Computed values

Q: What does r²SCAN+rVV10 give for aniline adsorbed on bare rutile TiO2(110) (coverage 0.87 per nm², intact)?
A: The adsorption-induced deformation energy of the surface is 0.27 eV, the adsorbate distortion energy is 0.05 eV, the interaction energy between the deformed adsorbate and the deformed surface is -2.09 eV and the Ec^nl contribution to E_ads is -0.52 eV.

Task: estimate the transition-state theory on rev-vdW-DF2//r²SCAN+rVV10 result for the reaction [C4H10O3Si]H* + Ru(EtCp)2 → [C4H10O3Si]Ru(EtCp)* + EtCpH (Ru(EtCp)2 = bis(ethylcyclopentadienyl)ruthenium) at a full inhibitor layer of butyltrihydroxysilane (bound by Si(nBu)(OH)3 → SiC4H11O3* + ½ H2; 5.6 per nm²) on bare TiN(100) (1.78 nm² cell, gas at 10 Pa) (remark: not checked against measurements; from a constrained structure, not a true saddle; with estimated vibrations).
Answer: log10 of the reaction probability per surface collision at 250 °C -86.0